First-principles data

r2SCAN run on Ag₃F₇Pt (space group Cm, No. 8) finished: C44 = 11.9 GPa, C55 = 17.3 GPa, C66 = 13.0 GPa, C15 = 10.2 GPa, C25 = -5.3 GPa, C35 = -1.2 GPa
r²SCAN+rVV10 run on AsKMn (space group P4/nmm, No. 129) finished: Vzz at the K nucleus = 0.015 ×10²¹ V/m², potassium electric field gradient (EFG) asymmetry parameter = 0.00, magnitude of the K quadrupole coupling constant = 0.022 MHz, highest K NQR frequency = 0.011 MHz, Vzz at the Mn nucleus = 2.19 ×10²¹ V/m², manganese electric field gradient (EFG) asymmetry parameter = 0.00
r²SCAN shifted to the HSE06 gap run on NASICON-type As₃Hf₂NaO₁₂ finished: absorption threshold for vertical transitions at α = 1 μm⁻¹ = 6.91 eV, calculated onset energy in excess of the band gap Eg = 0.71 eV, absorption threshold for vertical transitions at α = 10 μm⁻¹ = 7.25 eV, direct-transition absorption coefficient α(589 nm) = 0.00 per μm, ideal solar cell efficiency for a 0.5 μm thick absorber with direct absorption only = 0.0 %
r2SCAN run on Rb2AgGdF6 (space group Fm-3m) finished: effective mass of electrons = 0.53 mₑ
r²SCAN+rVV10 run on Cl₅Ge₂K (space group I4/mcm, No. 140) finished: m*_DOS (electrons) = 1.2 mₑ, effective density of states in the conduction band at 300 K = 3.2e+19 per cm³, spacing of the two lowest CBs = 0.44 eV, hole eff. mass = 2.9 mₑ, mdh* = 5.7 mₑ, hole effective density of states (Nv) at 300 K = 3.4e+20 per cm³
r²SCAN shifted to the HSE06 gap run on K₂Mo₃O₁₂Th (space group C2/c, No. 15) finished: refractive index n (λ → ∞) = 1.97, high-frequency dielectric constant = 3.88, refractive index n (λ = 589 nm) = 2.02, zero-frequency electronic birefringence Δn(0) = 0.028, optical anisotropy Δn (589 nm) = 0.031, Abbe number Vd = 29
r2SCAN run on SrIrPdSi2 (space group I-4m2) finished: 450 nm reflectance = 35 %, 550 nm reflectance = 46 %, 633 nm reflectance = 56 %, 650 nm reflectance = 57 %
r2SCAN run on Y5RuPd2 (space group Pbam) finished: interband ε2 at 3 eV = 14, interband ε2 at 5 eV = 6.1
HSE06 run on Br₆Rb₃V (space group P2₁/c, No. 14) finished: size of the largest magnetic moment inside any vanadium atomic sphere = 1.84 μB
r²SCAN shifted to the HSE06 gap run on Ca₃P₆Sc₂U (space group C2/m, No. 12) finished: index of refraction along b at a wavelength of 589 nm = 4.15, 589 nm index of refraction with vibration direction nearly normal to (001) = 4.20, principal refractive index at 589 nm (9° from a) = 4.61
r²SCAN+rVV10 run on ISeZr (space group Pmmn, No. 59) finished: 450 nm reflectance = 28 %, 550 nm reflectance = 30 %, 633 nm reflectance = 23 %, 650 nm reflectance = 21 %
r2SCAN run on ScMoNi6 (space group Pmm2) finished: Bader partial charge averaged over Sc sites = 1.52 e, Bader partial charge averaged over Mo sites = 0.72 e, Bader partial charge averaged over Ni sites = -0.37 e
r2SCAN run on hexagonal diamond Si (space group P6₃/mmc, No. 194) finished: K/G = 1.43, compressional wave velocity = 8.99 km/s, shear wave velocity = 5.41 km/s, vm = 5.98 km/s, Debye temperature (ΘD) = 655 K, κ_min = 1.5 W/mK [experiment: Si (Fd-3m): longitudinal speed of sound 8429 m/s, transverse speed of sound 5.84 km/s (approximate, anisotropic); Si (diamond, Fd-3m): Debye temperature 650 K]
r²SCAN+rVV10 run on C₄H₈CuO₆ (space group P-1, No. 2) finished: Bader partial charge averaged over Cu sites = 1.21 e, Bader partial charge averaged over H sites = 0.35 e, Bader partial charge averaged over C sites = 0.84 e, Bader partial charge averaged over O sites = -1.23 e
r2SCAN run on Ag₅CuZn₂ (space group Amm2, No. 38) finished: interband ε2 at 0.5 eV = 32, interband ε2 at 0.75 eV = 21, interband ε2 at 1 eV = 36, interband ε2 at 1.25 eV = 19, interband ε2 at 1.5 eV = 8.8, interband ε2 at 2 eV = 3.8
r2SCAN run on chalcopyrite AgAlSe2 (space group I-42d) finished: average volume of silver atoms by Bader partitioning = 23.3 Å3, average volume of aluminum atoms by Bader partitioning = 6.3 Å3, average volume of selenium atoms by Bader partitioning = 34.4 Å3
r²SCAN+U run on CrO₂Sn (space group R-3m, No. 166) finished: color coordinate L* = 84, CIELAB a* (+ red, − green) = -1, CIELAB b* (+ yellow, − blue) = 12, C* (CIELAB color) = 12
r2SCAN run on AcAlO₆Se (space group P312, No. 149) finished: Bader partial charge averaged over Al sites = 2.59 e, Bader partial charge averaged over Ac sites = 2.43 e, Bader partial charge averaged over Se sites = 2.92 e, Bader partial charge averaged over O sites = -1.32 e
r²SCAN+U run on F₆KMnSc (space group P-31c, No. 163) finished: Bader partial charge averaged over K sites = 0.92 e, Bader partial charge averaged over Mn sites = 1.65 e, Bader partial charge averaged over Sc sites = 2.24 e, Bader partial charge averaged over F sites = -0.80 e
r²SCAN shifted to the HSE06 gap run on YCuSnSe3 (space group P21/m) finished: index of refraction along b at a wavelength of 589 nm = 3.33, principal refractive index at 589 nm (5° from a) = 3.38, 589 nm index of refraction with vibration direction nearly normal to (001) = 3.42
r²SCAN+U run on CoGeRuO6 (space group P-31c) finished: local magnetic moment on Co = 2.66 μB, local magnetic moment on Ru = -1.19 μB
r2SCAN run on Au₅Pd₅Sc₂ (space group C2/m, No. 12) finished: C11 = 196 GPa, C12 = 141 GPa, C13 = 123 GPa, C22 = 200 GPa, C23 = 135 GPa, C33 = 200 GPa
r²SCAN+rVV10 run on anti-Ruddlesden-Popper Ca₄OSb₂ finished: ΔHf = -1.88 eV atom⁻¹
r2SCAN run on CrFe2Pd6 (space group Fmmm) finished: saturation magnetic polarisation Js = 0.41 T, spin polarization at the Fermi level = -48 %